Formula	Symmetry	Theory	Density of states within about 0.2 eV of the Fermi level [states/eV per atom]
Pb2TiRuO6	I4/m, #87	GGA-PBEsol	0.584
eta-Cu2In	P63/mmc, #194	PW91	0.219